DFT results

Within optB88-vdW//r2SCAN+rVV10, tricarbonyl(trimethylenemethane)ruthenium adsorbed on amorphous InGaZnO$_4$ film surface with an areal OH density of 6.9/nm² (1.16 nm² surface unit cell) (remark: not checked against measurements; one patch of a glass that a learned potential made; the slab has a lower form) is found to have a molecular adsorption energy, E(surface + molecule) − E(surface) − E(molecule) of -0.95 eV.
The $\mathrm{H_{i}}$-$\mathrm{H_{i}}$ complex in zircon-type HfSiO$_4$ (charge -1, spin 1/2, about C2 symmetry, nucleus: H with 1 H at 1.24 Å and 1 Si at 1.58 Å, part of the defect and with the most spin, mean of 2 alike) was studied in HSE06 (remark: this charge is never the stable one), where its isotropic component of the ¹H hyperfine tensor equals 557 MHz, its T(¹H) (A∥ = A$_{iso}$ + 2T) equals 8.35 MHz, its Voronoi atomic spin population ρ equals 0.327 electrons, its site-projected net spin of s character (PAW sphere) equals 0.142 electrons and its N$_p$↑ − N$_p$↓ in the atom's PAW sphere equals 0.004 electrons.